Computed values

- m-HfO₂, La–Nb defect pair (La(Hf)–Nb(Hf)), charge +1, spin 1/2, about C1 symmetry, nucleus: O with 2 Hf at 2.04 to 2.09 Å, 1 O at 2.09 Å and 1 La at 2.35 Å, 2.09 Å from the atom with the most spin: HSE06 p contribution to the site's PAW-sphere spin magnetisation 0.409 electrons
- α-Al2O3 in R-3c, Hf on Al's site next to a vacancy of Al, charge +1, spin 3/2, about C1 symmetry, nucleus: O with 4 Al at 1.88 to 2.05 Å, 5.12 Å from the atom with the most spin: HSE06 (remark: the ground state is unsure) p contribution to the site's PAW-sphere spin magnetisation 0.173 electrons